We ran r²SCAN on GaP with C doping at a level of 10^17 cm⁻³ (growth conditions: 900 °C, anion share 0) and found that its log10 hole carrier concentration (cm-3) is 16.98, its acceptor energy level is 0.0392 eV, its decimal logarithm of the solubility in atoms per cubic centimetre is 16.52 and its chemical-potential supersaturation is 0.120 eV.
We ran r2SCAN on DyPtGe2 [Immm] and found that its E$_{form}$ is -0.94 eV/atom.
We ran r2SCAN on CsBa2PtAg4 [R-3m] and found that its density is 6.62 g/cm3, its decomposition energy ΔE$_d$ (compound minus competing phases) is 71 meV/atom, its atomisation energy per atom is 3.01 eV/atom and its density of states at the Fermi level is 0.33 per eV per atom.
When rhombohedral Ba$_2$PbB$_6$O$_{12}$ [R$\bar{3}$, #148] is calculated with r²SCAN+rVV10, the volume is 13.0 Å3/atom.
We ran PBE on the (331) surface of cubic LaRh intermetallic [Fm$\bar{3}$m, #225] and found that its WF is 2.68 eV.
We ran r2SCAN on orthorhombic dicalcium silicide and found that its volume is 27.5 Å3/atom.
We ran PBEsol (on a learned potential's structures, which DFT didn't relax again where its forces were small, with any size correction from that potential's own relaxations) on trigonal Ca$_2$H$_2$S$_3$ [P$\bar{3}$m1, #164] (ion: Ca, by: vacancy, directions: 1) and found that its Ca vacancy migration barrier is 0.51 eV.
When NaNO2 [Imm2] is calculated with r2SCAN, the net magnetization is 0.00 μ_B/atom.